First-principles data

hexagonal titanium [P6₃/mmc], P diffusing interstitially, 2D migration within the (001) plane, highest saddle point, P with 6 Ti neighbours, host Ti relaxed off-site / r2SCAN meta-GGA / ħω of P (softer of two modes perpendicular to the path, fixed host): 44 meV / ħω of P (stiffer of two modes perpendicular to the path, fixed host): 56 meV
tetragonal Al₃Ru₂ [I4/mmm], P bound to the Al vacancy, lowest-energy Al site, P coordinated by 5 Ru and 5 Al / r2SCAN meta-GGA / energy quantum of the softest of the three localised phosphorus vibrations with the host held fixed: 38 meV / P vibrational energy ħω (middle of three modes, frozen host lattice): 40 meV / highest P vibrational frequency ħω in the rigid-lattice approximation: 40 meV
cubic cobalt disilicide [Fm3̄m], P bound to the Co vacancy, P adjacent to 8 Si / r2SCAN meta-GGA / energy quantum of the softest of the three localised phosphorus vibrations with the host held fixed: 34 meV / P vibrational energy ħω (middle of three modes, frozen host lattice): 34 meV / highest P vibrational frequency ħω in the rigid-lattice approximation: 34 meV
cubic AlOs [Pm3̄m], P bound to the Al vacancy, P coordinated by 8 Os and 6 Al / r2SCAN meta-GGA / energy quantum of the softest of the three localised phosphorus vibrations with the host held fixed: 32 meV / P vibrational energy ħω (middle of three modes, frozen host lattice): 32 meV / highest P vibrational frequency ħω in the rigid-lattice approximation: 32 meV
MoN [Pnma], interstitial P, another low site, P takes a site of N and pushes that atom out, P next to 6 Mo and 7 N, host N displaced off the lattice sites, 0.07 Å from the nearest ideal N site / r2SCAN meta-GGA / energy quantum of the softest of the three localised phosphorus vibrations with the host held fixed: 54 meV / P vibrational energy ħω (middle of three modes, frozen host lattice): 59 meV / highest P vibrational frequency ħω in the rigid-lattice approximation: 61 meV